Task: estimate the r2SCAN+rVV10 result for MgIn3 (Pm-3m, #221).
Answer: total magnetic moment per atom 0.00 μ_B/atom

Q: What does DFT-HSE06 give for K2Ag4S3 (C2/m, #12)?
A: The theoretical lowest direct bandgap is 0.87 eV.

Task: estimate the HSE06+D3 result for Ag2HgSnTeSe3 (Cm).
Answer: volume 28.1 Å³/atom

Q: What does DFT-r2SCAN give for B19 MoIr (Pmma, #51)?
A: The density is 16.25 g cm⁻³, the decomposition energy ΔE_d (compound minus competing phases) is -71 meV/atom, the cohesive energy E_c is 6.70 eV/atom and the DOS(E_F) is 0.65 per eV per atom.